Computed values

Compound	Space group	System	Theory	Remark	ΔE_f [eV]
triclinic Nb2Ru3Ni3Al4	P1, no. 1	neutral nickel on the ruthenium site (site 2 of 3), 36-atom cell, from the pure elements	optB86b-vdW	doubtful: it includes the strain energy of another functional's geometry	0.4
rhombohedral Sc4Zn3Al	R-3m, no. 166	neutral zinc on the scandium site (8-fold site), 32-atom cell, from the pure elements	r2SCAN+D3(BJ)	-	1.0
tetragonal TiAgAl2	I-4m2, no. 119	neutral silver vacancy defect, 36-atom cell, from the pure elements	DFT-HSE06	doubtful: it includes the strain energy of another functional's geometry	1.4
triclinic InAl2As3	P1, no. 1	neutral arsenic vacancy defect (site 4 of 6), 24-atom cell, from the pure elements	DFT-r2SCAN	-	3.0
rhombohedral Sr2AuAl	R3m, no. 160	neutral aluminum on the gold site, 52-atom cell, from the pure elements	r2SCAN+SOC	doubtful: it includes the strain energy of another functional's geometry	1.3
HfSnS3Te	Cm	neutral Sn-on-S antisite (site 2 of 6), 24-atom cell, from the pure elements	DFT-r2SCAN	doubtful: it includes the strain energy of another functional's geometry	1.8
MgRh2Si	P4/mmm	neutral Mg vacancy, 32-atom cell, from the pure elements	DFT-HSE06	doubtful: it includes the strain energy of another functional's geometry	1.9
TiSnS3Se	P3m1	neutral O interstitial, 36-atom cell, from the pure elements	DFT (LDA)	doubtful: it includes the strain energy of another functional's geometry	-1.6
monoclinic Ge2SiC	Pm, no. 6	neutral carbon vacancy defect (site 1 of 3), 24-atom cell, from the pure elements	optB88-vdW	doubtful: it includes the strain energy of another functional's geometry	-0.3
monoclinic Tl4ZrTe4	C2/m, no. 12	neutral tellurium vacancy defect (next to 4 Tl and 2 Zr), 27-atom cell, from the pure elements	DFT-HSE06	doubtful: it includes the strain energy of another functional's geometry	2.2
Hf2Pt2InSb	Fdd2	neutral In vacancy, 24-atom cell, from the pure elements	rSCAN	doubtful: it includes the strain energy of another functional's geometry	3.9
tetragonal Ta2MoRh9	P4/mmm, no. 123	neutral rhodium vacancy defect (site 4 of 4), 48-atom cell, from the pure elements	DFT-HSE06	doubtful: it includes the strain energy of another functional's geometry	3.1